Computed values

wurtzite GaN containing 8.33 at.% scandium relative to total cations, (0001)-oriented film at -2% biaxial strain, single Ga44Sc4N48 special quasirandom structure
functional: GGA-PBEsol
remark: not checked against measurements
electromechanical coupling kt²: 1.0 %

the aqueous cleavage of the Sn-O bond of Sn(CH3)(OH)2-OSn(OH)2CH3 (a cluster model of a tin-oxo resist) by water (helped by NH3), 3 further explicit waters, etchant at 1 mol/L, hydrolysis
functional: PBE0-D3(BJ)/SMD//B3LYP-D4
remark: this method missed its lab check; no saddle was found, so a constrained structure stands in for it; includes the metal's uptake of water; the metal may hold too few waters; forms with a further bridge, which can be much lower, were left out
Gibbs energy of the transition state relative to the separated reactants (Sn-O breaks, 25 °C): 5.6 kJ/mol

C (Fd-3m), interstitial C, charge -1, spin 1/2, about C2v symmetry, nucleus: C with 4 C at 1.49 to 1.56 Å, 2.21 Å from the atom with the most spin, mean of 4 alike
functional: r2SCAN on HSE06 geometries
remark: in a test radical the isotropic part was over 25% off the all-electron value
isotropic ¹³C hyperfine coupling a: 41.7 MHz
axial ¹³C hyperfine coupling b (A∥ = a + 2b): 3.29 MHz

β-gallium oxide (C2/m), complex formed by the oxygen vacancy and a carbon-for-oxygen substitution, charge +2, on the O site with 4 Ga at 1.87 to 2.08 Å and the O site with 3 Ga at 1.84 to 1.94 Å, atom: Ga with 4 O at 1.88 to 2.19 Å and 1 C at 1.97 Å, 2.0 Å from the defect
functional: r2SCAN ΔSCF
remark: such values missed their lab check, which had only other elements
core-level Ga 2p binding-energy shift (relative to the same site in the perfect crystal): 0.40 eV
core-level Ga 2p binding-energy shift (relative to the mean over Ga's sites in the perfect crystal): 0.36 eV
initial-state part of the Ga 2p shift (relative to the same site in the perfect crystal): 0.71 eV
final-state (screening) part of the Ga 2p shift (relative to the same site in the perfect crystal): -0.31 eV